Calculated properties

DFT-r2SCAN run on K2PbGeBr6 [R3, #146], at 6 GPa finished: lowest optical phonon at the zone centre (negative if imaginary) = 34.74 cm⁻¹
DFT-PBEsol run on TiZnBi [I4/mmm, #139] finished: lowest optical phonon at the zone centre (negative if imaginary) = 66.43 cm⁻¹
SevenNet-0 (machine-learned potential) run on HfNiCuSi2 [I-4m2, #119] finished: lowest optical phonon at the zone centre (negative if imaginary) = 95.23 cm⁻¹
DFT-r2SCAN run on Ti3Sn [Pm-3m, #221], +0.8% biaxial strain in the (001) plane finished: lowest optical phonon at the zone centre (negative if imaginary) = 156.9 cm⁻¹
DFT-r2SCAN run on ZnSiSb2 [I-42d, #122], +0.5% biaxial strain in the (100) plane finished: lowest optical phonon at the zone centre (negative if imaginary) = 60.65 cm⁻¹
Stillinger-Weber (force field) run on CdHg4Zn3S8 [P3m1] finished: lowest optical phonon at the zone centre (negative if imaginary) = 23.83 cm⁻¹
DFT-HSE06 run on Rb2NaRhF6 [Fm-3m] finished: lowest optical phonon at the zone centre (negative if imaginary) = 73.02 cm⁻¹
PET-OMAD-S (machine-learned potential) run on SrPbTeO6 [P312, #149] finished: lowest optical phonon at the zone centre (negative if imaginary) = 83.40 cm⁻¹, mean lattice thermal conductivity at 300 K = 4.013 W/(m K), lattice thermal conductivity across the c axis at 300 K = 4.635 W/(m K), lattice thermal conductivity along the c axis at 300 K = 2.770 W/(m K), mean lattice thermal conductivity at 300 K with a single isotope of each element = 4.033 W/(m K)
PET-MAD-S 1.6 (machine-learned potential) run on CdZn3S3Te [P3m1], +0.75% uniaxial strain along [1-100] finished: lowest optical phonon at the zone centre (negative if imaginary) = 40.82 cm⁻¹
DFT-HSE06 run on HfPtNiSi2 [I-4m2, #119] finished: lowest optical phonon at the zone centre (negative if imaginary) = 19.04 cm⁻¹
PET-OMat-S (machine-learned potential) run on Ca2Bi2O7 [C2/m, #12] finished: lowest optical phonon at the zone centre (negative if imaginary) = -109.6 cm⁻¹
DFT-PBEsol run on WNi2 [Immm, #71], -2% biaxial strain in the (001) plane finished: lowest optical phonon at the zone centre (negative if imaginary) = 155.1 cm⁻¹